{"formula": "IrF6 crystal", "case": "molecular crystal in the Pnma structure, primitive cell containing 4 formula units", "xc": "r²SCAN-D4//rev-vdW-DF2", "remark": "the same calculation in rev-vdW-DF2 missed its lab check on differences between like compounds", "static energy of sublimation ΔE_sub, phonons and molecular vibrations excluded [kJ mol⁻¹]": 44.1, "latent heat of sublimation at 298 K [kJ mol⁻¹]": 39.1, "D4 dispersion contribution to the static sublimation energy [kJ mol⁻¹]": 21.7}